1. AsLi2O6Sb (No. 146): GGA-PBEsol enthalpy of formation -1.73 eV per atom
2. Pt2Pd6SiGe7 (Cm): r2SCAN meta-GGA enthalpy of formation -0.46 eV per atom
3. HfZrV2Te8 (P2/m): LAK (remark: doubtful: it includes the strain energy of another functional's geometry) enthalpy of formation -0.51 eV per atom
4. In2GaAl2P2As3 (Pm): r2SCAN meta-GGA (remark: doubtful: it includes the strain energy of another functional's geometry) enthalpy of formation -0.50 eV per atom
5. Al2Bi3Ga (No. 44): SevenNet-l3i5 (machine-learned potential) enthalpy of formation 0.06 eV per atom
6. CsLaSi4 (C2221): r2SCAN meta-GGA (remark: doubtful: it includes the strain energy of another functional's geometry) enthalpy of formation -0.15 eV per atom
7. B2Ir2PdZn (No. 9): DFT-LDA (remark: doubtful: it includes the strain energy of another functional's geometry) enthalpy of formation -0.26 eV per atom
8. Cd4Se2STe (Pm): PET-OMat-S (machine-learned potential) enthalpy of formation -0.57 eV per atom
9. BiSeCl (bismuth selenide chloride) (No. 62): PET-OMat-S (machine-learned potential) enthalpy of formation -0.76 eV per atom
10. YCl (yttrium monochloride) (No. 166), sheet, layer number N = 1: PET-OMat-S (machine-learned potential) (remark: doubtful: it includes the strain energy of another functional's geometry) enthalpy of formation -1.64 eV per atom
11. ceria (ceric oxide) (No. 225): r2SCAN meta-GGA enthalpy of formation -3.78 eV per atom; vs experiment: formation enthalpy = -1088.7 kJ/mol, or -3.7612 eV/atom (cerianite, 298.15 K)
12. C3GeSi4 (No. 156): AM05 (remark: doubtful: it includes the strain energy of another functional's geometry) enthalpy of formation 0.05 eV per atom